Calculated properties

Mg2HfGeO6 [R3, No. 146] was studied in G0W0+BSE, where its index of refraction n at a wavelength of 589 nm accounting for electron-hole attraction equals 1.954.

Within HSE06+BSE, SrHfO3 [Cmcm] is found to have an index of refraction n at a wavelength of 589 nm accounting for electron-hole attraction of 1.804.